Computed values

When Al5 In2 P7 in P3, no. 143 is calculated with DFT (r2SCAN), the mass per unit volume is 3.15 g/cm^3, the formation energy with respect to competing phases is 9 meV atom⁻¹ and the cohesive energy is 3.95 eV atom⁻¹.
We ran DFT (r2SCAN) on Be5 Mn9 Si13 in I4mm, no. 107 and found that its mass per unit volume is 5.33 g/cm^3, its formation energy with respect to competing phases is 8 meV atom⁻¹, its cohesive energy is 4.29 eV atom⁻¹ and its density of states at the Fermi level is 0.28 per eV per atom.
When Pa1 Rb2 Se6 Ta1 in P-6m2, no. 187 is calculated with DFT (r2SCAN), the mass per unit volume is 5.57 g/cm^3, the formation energy with respect to competing phases is 47 meV atom⁻¹, the cohesive energy is 4.42 eV atom⁻¹ and the density of states at the Fermi level is 0.07 per eV per atom.
When N1 Na1 Sr1 in P-62m, no. 189 is calculated with DFT (r2SCAN), the mass per unit volume is 4.10 g/cm^3, the formation energy with respect to competing phases is 231 meV atom⁻¹ and the cohesive energy is 2.77 eV atom⁻¹.
We ran DFT (r2SCAN) on ramsdellite TiO2 and found that its mass per unit volume is 3.90 g/cm^3, its formation energy with respect to competing phases is 57 meV atom⁻¹ and its cohesive energy is 6.72 eV atom⁻¹. Measurements on it find a density of 3.87 g/cm³ (TiO2-R (ramsdellite)). Measurements on TiO2 (phase not stated) find a cohesive energy of 1916 kJ/mol (atomization enthalpy from thermochemical formation enthalpies).
When As4 Mg1 Mn3 Na4 in P-42m, no. 111 is calculated with DFT (PBE), the mass per unit volume is 3.84 g/cm^3, the formation energy with respect to competing phases is 31 meV atom⁻¹ and the cohesive energy is 2.89 eV atom⁻¹.
We ran optB86b-vdW on Pd1 S1 Se1 in P212121, no. 19 and found that its mass per unit volume is 5.90 g/cm^3 and its formation energy with respect to competing phases is 33 meV atom⁻¹.
We ran DFT (r2SCAN) on F5 Sb1 Tl2 in Cmcm, no. 63 and found that its mass per unit volume is 6.92 g/cm^3, its formation energy with respect to competing phases is -24 meV atom⁻¹ and its cohesive energy is 3.64 eV atom⁻¹.
We ran r2SCAN+rVV10 on ordered AgTe0.5S1.5 in P-1, no. 2 and found that its mass per unit volume is 5.90 g/cm^3, its formation energy with respect to competing phases is 23 meV atom⁻¹ and its cohesive energy is 3.07 eV atom⁻¹.
We ran DFT (PBE) on I in Cmce and found that its mass per unit volume is 4.09 g/cm^3, its formation energy with respect to competing phases is 0 meV atom⁻¹ and its cohesive energy is 1.31 eV atom⁻¹. As measured, I (orthorhombic, Cmce) has a density of 4.94 g/cm³ (293 K) and a cohesive energy of 1.11 eV per atom.
We ran DFT (r2SCAN) on B6 Mo1 U2 in Pbam, no. 55 and found that its mass per unit volume is 10.80 g/cm^3, its formation energy with respect to competing phases is -13 meV atom⁻¹, its cohesive energy is 6.57 eV atom⁻¹ and its density of states at the Fermi level is 0.45 per eV per atom.
We ran DFT (PBE) on Br3 Cs1 V1 in P63/mmc, no. 194 and found that its mass per unit volume is 4.23 g/cm^3, its formation energy with respect to competing phases is -43 meV atom⁻¹ and its cohesive energy is 3.34 eV atom⁻¹.
When Ba1 Cu2 Mg1 P2 in P-3m1, no. 164 is calculated with DFT (r2SCAN), the mass per unit volume is 5.18 g/cm^3, the cohesive energy is 3.75 eV atom⁻¹ and the density of states at the Fermi level is 0.073 per eV per atom.
We ran DFT (r2SCAN) on F3 Y1 in Pm-3m, no. 221 and found that its mass per unit volume is 2.94 g/cm^3 and its cohesive energy is 6.06 eV atom⁻¹. Experimentally, F3 Y1 (Pnma) has a density of 5.069 g/cm³ and a cohesive energy of 6.14 eV per atom (heats of formation).
When Ga1 Ge2 Y2 in Immm, no. 71 is calculated with DFT (r2SCAN), the mass per unit volume is 6.07 g/cm^3, the cohesive energy is 4.57 eV atom⁻¹ and the density of states at the Fermi level is 0.444 per eV per atom.
When Sb2 Te1 in Cmcm, no. 63 is calculated with r2SCAN+D4, the mass per unit volume is 6.23 g/cm^3, the formation energy with respect to competing phases is 100 meV atom⁻¹ and the density of states at the Fermi level is 0.17 per eV per atom.
We ran DFT (PBEsol) on Cu9 Li5 S9 in P3m1, no. 156 and found that its mass per unit volume is 4.33 g/cm^3 and its density of states at the Fermi level is 0.48 per eV per atom.
When brownmillerite-type Ca2MnAlO5 is calculated with DFT (r2SCAN), the mass per unit volume is 3.75 g/cm^3, the formation energy with respect to competing phases is -2 meV atom⁻¹, the cohesive energy is 5.78 eV atom⁻¹ and the density of states at the Fermi level is 0.07 per eV per atom.
We ran DFT (r2SCAN) on Co8 H1 in Cmmm, no. 65 and found that its mass per unit volume is 8.81 g/cm^3, its cohesive energy is 4.42 eV atom⁻¹ and its density of states at the Fermi level is 0.621 per eV per atom.
We ran DFT (r2SCAN) on Li5Ni6Cu9 in R-3m and found that its mass per unit volume is 7.08 g/cm^3, its formation energy with respect to competing phases is 59 meV atom⁻¹, its cohesive energy is 3.49 eV atom⁻¹ and its density of states at the Fermi level is 0.49 per eV per atom.
When SrZrF6 in P42/m is calculated with DFT (r2SCAN), the mass per unit volume is 4.40 g/cm^3, the formation energy with respect to competing phases is 14 meV atom⁻¹ and the cohesive energy is 5.74 eV atom⁻¹.
When Cl2 F1 K1 Mn1 in P4/mmm, no. 123 is calculated with r2SCAN+U, the mass per unit volume is 2.82 g/cm^3 and the formation energy with respect to competing phases is 5 meV atom⁻¹.
When B1 N5 Sr2 in C2/m, no. 12 is calculated with DFT (r2SCAN), the mass per unit volume is 2.94 g/cm^3 and the cohesive energy is 5.01 eV atom⁻¹.
When Br1 Cl1 in Pbam, no. 55 is calculated with r2SCAN+rVV10, the mass per unit volume is 3.35 g/cm^3, the formation energy with respect to competing phases is 35 meV atom⁻¹ and the cohesive energy is 1.49 eV atom⁻¹.
When Cl4 I2 Mg3 in C2/m, no. 12 is calculated with r2SCAN+rVV10, the mass per unit volume is 3.18 g/cm^3, the formation energy with respect to competing phases is 21 meV atom⁻¹ and the cohesive energy is 3.38 eV atom⁻¹.
When defect chalcopyrite HgIn2Te4 is calculated with r2SCAN+rVV10, the mass per unit volume is 6.35 g/cm^3, the formation energy with respect to competing phases is -16 meV atom⁻¹ and the cohesive energy is 2.67 eV atom⁻¹. As measured, it has a density of 6.3 g/cm³ (defect chalcopyrite, structure assignment uncertain).
We ran r2SCAN+rVV10 on Au1 K1 S2 Zn1 in Cmme, no. 67 and found that its mass per unit volume is 5.16 g/cm^3, its formation energy with respect to competing phases is 38 meV atom⁻¹ and its cohesive energy is 3.37 eV atom⁻¹.
When F6 O3 Ra5 in Cm, no. 8 is calculated with r2SCAN+rVV10, the mass per unit volume is 7.41 g/cm^3 and the cohesive energy is 5.01 eV atom⁻¹.
We ran DFT (r2SCAN) on Ge3 Ir2 Y3 in Cmcm, no. 63 and found that its mass per unit volume is 8.96 g/cm^3, its cohesive energy is 5.80 eV atom⁻¹ and its density of states at the Fermi level is 0.38 per eV per atom.
We ran r2SCAN+U on Co1 O3 Pt1 in Cmmm, no. 65 and found that its mass per unit volume is 9.11 g/cm^3.
We ran r2SCAN+U on Li3Co2O6 in Fdd2 and found that its mass per unit volume is 4.09 g/cm^3 and its formation energy with respect to competing phases is 137 meV atom⁻¹.
When MgTiBr6 in R-3 is calculated with r2SCAN+rVV10, the mass per unit volume is 4.33 g/cm^3 and the cohesive energy is 3.35 eV atom⁻¹.